First-principles data

With HSE06 hybrid DFT, we obtain for SbInO3 (Cm) a volume of 15.9 Å³/atom. Calculations on tetragonal GaHgCdCuS4 (I-4, tetragonal) with DFT (PBEsol) yield an energy of formation of -0.49 eV/atom. Calculations on orthorhombic Sn2CoMg (Cmcm, orthorhombic) (constrained to the MgIrSn2 lattice) with DFT (PBEsol) yield a density of states within about 0.2 eV of the Fermi level of 0.449 states/eV per atom. Calculations on orthorhombic BiZr2Sb3 (Fmm2, orthorhombic) with MACE-MPA-0 (machine-learned potential) yield a volume of 25.2 Å³/atom. Calculations on trigonal FeNaRb2H6 (P-3m1, trigonal) with r2SCAN meta-GGA yield a density of states within about 0.2 eV of the Fermi level of 0.513 states/eV per atom, a spin polarisation near the Fermi level of -100 % and a largest spin moment on one atom of 0.948 μB. Calculations on orthorhombic SnAu2Sb (Pmc21, orthorhombic) with PET-OMat-S (machine-learned potential) yield a shear modulus (Hill average) of 15.67 GPa, a Young's modulus (Hill average) of 44.02 GPa, a Poisson's ratio (Hill average) of 0.405, a longitudinal speed of sound in a polycrystal of 2.927 km/s, a transverse speed of sound in a polycrystal of 1.171 km/s and an elastic Debye temperature of 138.8 K. Calculations on trigonal Al5Ni4Co (P3m1, trigonal) (under biaxial strain of -3.6% in the (0001) plane) with DFT (PBEsol) yield a density of states within about 0.2 eV of the Fermi level of 0.718 states/eV per atom, a spin polarisation near the Fermi level of -21.52 %, a largest spin moment on one atom of 1.101 μB, an energy relative to the unstrained cell of 30.08 meV/atom and a mean in-plane stress, positive in tension of -11.37 GPa. Calculations on TiCu2Al5 (I4/mmm) with BEEF-vdW yield a density of states within about 0.2 eV of the Fermi level of 0.392 states/eV per atom. Calculations on C2Br3N (P21/c) (at 1.5 GPa) with rVV10 yield a mean electron mass of 1.77 m_e. Calculations on orthorhombic AlMn3Nb2 (Cmmm, orthorhombic) with PET-OMat-S (machine-learned potential) yield a shear modulus (Hill average) of 80.17 GPa, a Young's modulus (Hill average) of 206.3 GPa, a Poisson's ratio (Hill average) of 0.287, a longitudinal speed of sound in a polycrystal of 5.984 km/s, a transverse speed of sound in a polycrystal of 3.273 km/s and an elastic Debye temperature of 451.2 K. With r2SCAN meta-GGA, we obtain for LaCuSn2 (Cmcm) a density of 7.466 g/cm³, a mean distance to the nearest neighbour of 2.778 Å, a lattice constant a of 4.565 Å, a lattice constant b of 18.79 Å, a lattice constant c of 4.562 Å and a mean distance from the Cu site to its 5 nearest neighbours of 2.628 Å. Calculations on orthorhombic Mg2SrO3 (Immm, orthorhombic) (constrained to the BaMg2O3 lattice) with TM yield a hole mass (harmonic mean over directions) of 0.893 m_e. Calculations on cubic SnCoMnHf (F-43m, cubic) (constrained to the TiMnCoSn lattice) with BEEF-vdW yield an elastic constant C44 of 130.6 GPa, a largest spin moment on one atom of 0.000 μB, a Poisson's ratio (Hill average) of 0.275, a longitudinal speed of sound in a polycrystal of 5.800 km/s, a transverse speed of sound in a polycrystal of 3.232 km/s and an elastic Debye temperature of 444.1 K. Calculations on orthorhombic AlGa6PSb6 (Imm2, orthorhombic) with DFT-LDA (remark: doubtful: it includes the strain energy of another functional's geometry) yield an energy of formation of -0.18 eV/atom. With r2SCAN meta-GGA, we obtain for rhombohedral Zr8SiC3 (R-3m, rhombohedral) a lattice constant a of 6.739 Å, a lattice constant c of 17.36 Å, a density of 5.791 g/cm³, a mean distance to the nearest neighbour of 2.324 Å, a shortest distance from Zr to its first shell of neighbours of 2.295 Å and a longest distance from Zr to its first shell of neighbours of 2.544 Å. With DFT (PBEsol), we obtain for monoclinic Bi2Ba2O7 (C2/m, monoclinic) (under biaxial strain of -3.6% in the (010) plane) an energy relative to the unstrained cell of 11.02 meV/atom and a mean in-plane stress, positive in tension of -2.233 GPa. With rSCAN, we obtain for trigonal Ni7Ge2Si2 (P3m1, trigonal) a density of states within about 0.4 eV of the Fermi level of 0.501 states/eV per atom. Calculations on monoclinic BaSiP2O8 (C2/m, monoclinic) (under biaxial strain of -0.8% in the (001) plane) with DFT-LDA yield a calculated smallest direct gap of 5.478 eV. With DFT (PBEsol), we obtain for hexagonal Na2Zn2GeSn (P-6m2, hexagonal) (constrained to the Sr2Zn2GeSn lattice) a density of states within about 0.2 eV of the Fermi level of 0.545 states/eV per atom, an elastic constant C11 of 64.87 GPa, an elastic constant C12 of 28.25 GPa, an elastic constant C13 of 14.03 GPa, an elastic constant C33 of 1.34 GPa and an elastic constant C44 of 6.91 GPa. With r2SCAN meta-GGA, we obtain for tetragonal magnesium zirconate (P4mm, tetragonal) (remark: doubtful) a hole mass (harmonic mean over directions) of 1.578 m_e. Calculations on monoclinic ZnAgLaSr (Pm, monoclinic) (Pm ordered phase, 50% dissimilar pairs) with r2SCAN meta-GGA yield a lattice constant a of 4.041 Å, a lattice constant b of 4.861 Å, a lattice constant c of 6.202 Å, a density of 5.677 g/cm³ and a mean distance to the nearest neighbour of 3.062 Å. Calculations on hexagonal PdLa (P63/mmc, hexagonal) with HSE12s+SOC yield a density of states within about 0.2 eV of the Fermi level of 0.618 states/eV per atom and a mean Fermi velocity of 4.899 10⁵ m/s. Calculations on TaCo4Au (F-43m) with EAM (force field) yield a lowest optical phonon at the zone centre (negative if imaginary) of 42.62 cm⁻¹. With BLYP, we obtain for InSiP (R3m) a hole mass (harmonic mean over directions) of 0.126 m_e. With r2SCAN+SOC, we obtain for orthorhombic Sn2Pb2Se3Te (Amm2, orthorhombic) (remark: doubtful: it includes the strain energy of another functional's geometry) an energy of formation of -0.43 eV/atom. Calculations on rhombohedral ScKC2O6 (R-3, rhombohedral) with MACE-MPA-0+D3(BJ) (machine-learned potential) yield a bulk modulus of 49 GPa. Calculations on Pd10Au2SeS (I4/mmm) (+2% uniaxial strain along [001]) with r2SCAN meta-GGA yield a mean transverse strain of -0.727 %. With DFT (PBEsol), we obtain for hexagonal VPbAg2O4 (P-6m2, hexagonal) a density of states within about 0.2 eV of the Fermi level of 0.191 states/eV per atom, a spin polarisation near the Fermi level of 98.35 % and a largest spin moment on one atom of 1.118 μB. With GW (G0W0@PBE), we obtain for Mg4S2SeTe (P3m1) (-2% biaxial strain in the (0001) plane) a calculated smallest direct gap of 2.598 eV. Calculations on cubic titanium phosphide (Fm-3m, cubic) (constrained to the ScP lattice) with DFT-LDA yield a density of states within about 0.2 eV of the Fermi level of 0.923 states/eV per atom and a mean Fermi velocity of 3.929 10⁵ m/s. With SevenNet-l3i5 (machine-learned potential), we obtain for cubic tin dioxide (Fd-3m, cubic) a shear modulus (Hill average) of 47.53 GPa, a Young's modulus (Hill average) of 119.4 GPa, an elastic constant C11 of 123.2 GPa, an elastic constant C12 of 60.94 GPa, an elastic constant C44 of 63.12 GPa and a Poisson's ratio (Hill average) of 0.256. In experiments on SnO2 (P42/mnm), the shear modulus is 98 GPa (polycrystal, 293 K), the Young's modulus is 263 GPa (298 K) and the Poisson's ratio is 0.29 (298 K). With r2SCAN meta-GGA, we obtain for orthorhombic CuLaSrS3 (Cmcm, orthorhombic) (-0.8% strain applied along the [010] axis) a volume of 23.7 Å³/atom.